At the PBEsol level, Ti2NbC [C2/m] shows a density of states within about 0.2 eV of the Fermi energy of 0.832 states/eV per atom, an avg. Fermi velocity v_F of 3.147 10⁵ m/s, a modulus of rigidity (Hill average) of 63.93 GPa, a Young's modulus (Voigt–Reuss–Hill average) of 169.2 GPa, an isotropic Poisson ratio (VRH) of 0.324 and a polycrystalline P-wave velocity of 6.391 km s⁻¹.
According to HSE06, the (101) face of RuNi2Al3 [P4/mmm] (11.2 Å film) has a density of states within about 0.2 eV of the Fermi energy of 0.328 states/eV per atom.
At the optPBE-vdW level, the (10-10) face of Ti2NbRu6Al3 [P-3m1] (11.1 Å film) shows a density of states within about 0.2 eV of the Fermi energy of 0.462 states/eV per atom.
At the optPBE-vdW level, Mn [R-3m] shows a density of states within about 0.2 eV of the Fermi energy of 1.408 states/eV per atom and an avg. Fermi velocity v_F of 2.970 10⁵ m/s.
According to rMS-RPBEl, the (001) face of Pt2Cu [Cmcm] (9.7 Å film) has a density of states within about 0.2 eV of the Fermi energy of 1.060 states/eV per atom.
According to HSE06, the (100) surface of ZrTi3V2C6 [C2/m] (13.7 Å film) has a density of states within about 0.2 eV of the Fermi energy of 0.247 states/eV per atom.
At the HSE06 level, the (100) surface of Ti4MoC4 [I4/m] (10.1 Å film) shows a density of states within about 0.2 eV of the Fermi energy of 0.325 states/eV per atom.
At the AM05 level, the (001) face of HfTiSi [P4/nmm] (14.5 Å film) shows a density of states within about 0.2 eV of the Fermi energy of 0.716 states/eV per atom.
At the r²SCAN+D3(BJ) level, the (110) face of MoRh4Pt4 [I4/mmm] (11.5 Å film) shows a density of states within about 0.2 eV of the Fermi energy of 0.987 states/eV per atom.
According to PBEsol, the (100) face of Y3GeTe2 [Immm] (4.2 Å film) has a density of states within about 0.2 eV of the Fermi energy of 0.601 states/eV per atom.
According to r²SCAN, Ca2AgIn [Fm-3m] has a density of states within about 0.2 eV of the Fermi energy of 0.607 states/eV per atom, an avg. Fermi velocity v_F of 6.853 10⁵ m/s, a modulus of rigidity (Hill average) of 19.15 GPa, a Young's modulus (Voigt–Reuss–Hill average) of 49.47 GPa, a single-crystal elastic constant C11 of 50.84 GPa and a single-crystal elastic constant C12 of 33.97 GPa.
According to PBEsol, NbAu2Zn3 [P4/mmm] has a density of states within about 0.2 eV of the Fermi energy of 0.405 states/eV per atom.